N at the Σ13 (510)[001] symmetric tilt grain boundary in bcc W, one solute atom per 0.77 nm² / GGA-PBEsol (remark: the same calculation in r2SCAN missed its lab check) / segregation energy from an interstitial site in bulk W (negative if bound) (most stable site) -2.56 eV